## MoN<sub>2</sub>Nb (space group #8), -2% (001) biaxial strain
PBEsol results
a: 12.20 Å
b-axis length: 2.820 Å
unit cell dimension c: 7.613 Å
density: 9.082 g/cm³
average distance from each atom to its closest neighbor: 2.135 Å
shortest Nb nearest-neighbour distance: 2.138 Å

## Ge<sub>4</sub>SSe<sub>2</sub>Te (space group #6), +4.5% [010] uniaxial strain
rev-vdW-DF2 results
a: 4.280 Å
b-axis length: 4.095 Å
unit cell dimension c: 11.12 Å
density: 5.183 g/cm³
average distance from each atom to its closest neighbor: 2.564 Å
shortest Ge nearest-neighbour distance: 2.412 Å